crystal; space group; case; functional; result
Mg3Ag3Zn2; P-1, no. 2; -; SOGGA11; density of states N(E) averaged over approximately EF ± 0.4 eV 0.264 states/eV per atom
Ir4Co6AgRh; Fmm2, no. 42; -; r²SCAN; "density of states N(E) averaged over approximately EF ± 0.4 eV 1.059 states/eV per atom; electron spin polarization in an energy window around EF -36.61 %; maximum local spin moment 2.022 μ_B"
PdIn; Pm-3m; -; BEEF-vdW; density of states N(E) averaged over approximately EF ± 0.4 eV 0.365 states/eV per atom
Sc4Te4Se; C2/m; P substituting for Te (5-fold site), 1 in 12; DFT-LDA; density of states N(E) averaged over approximately EF ± 0.4 eV 0.449 states/eV per atom
V2WB6; P6/mmm, no. 191; molybdenum substitutional on vanadium, substituted fraction x = 1/6; r²SCAN; density of states N(E) averaged over approximately EF ± 0.4 eV 0.436 states/eV per atom
ZrNbCu2Si4; P4mm; -; r2SCAN+rVV10; density of states N(E) averaged over approximately EF ± 0.4 eV 0.202 states/eV per atom
BaNbP2O8; P-3m1, no. 164; silicon substitutional on phosphorus, Si doping level: 16.7%; DFT-LDA; density of states N(E) averaged over approximately EF ± 0.4 eV 0.333 states/eV per atom
HfPd9Zn2; P4/mmm, no. 123; platinum substitutional on palladium (site 2 of 4), substituted fraction x = 1/36; HSE12s; density of states N(E) averaged over approximately EF ± 0.4 eV 0.568 states/eV per atom
CaYZn10; Pmmm, no. 47; neutral native calcium interstitial, 24-site supercell; GGA-PBEsol; density of states N(E) averaged over approximately EF ± 0.4 eV 0.277 states/eV per atom
TaV2Si6; C222, no. 21; -; r²SCAN; density of states N(E) averaged over approximately EF ± 0.4 eV 0.380 states/eV per atom
TiFeSi; Pnma, no. 62; -; HSEsol; density of states N(E) averaged over approximately EF ± 0.4 eV 0.134 states/eV per atom
YNi2In; P63/mmc; -; HISS; density of states N(E) averaged over approximately EF ± 0.4 eV 0.451 states/eV per atom